First-principles data

Al₃CN₂Ti₉ [P3̄m1] by r²SCAN -> DOS within ~0.4 eV of EF 0.863 states/eV per atom, mixing energy relative to Ti₃AlN and Ti₃AlC in the Pm3̄m structure -0.106 meV atom⁻¹
Sc4InS2 [Cmcm], neutral S vacancy, 28-atom cell by HSE -> DOS within ~0.4 eV of EF 0.505 states/eV per atom